B2GP-PLYP-D3(BJ)//ωB97X-D3(BJ) run on gas-phase dissociative electron attachment e⁻ + BCl2(OEt) → BCl2⁻ + OEt (remark: not checked against measurements; a structure keeps a stray imaginary mode) finished: thermochemical threshold energy at 0 K = 4.58 eV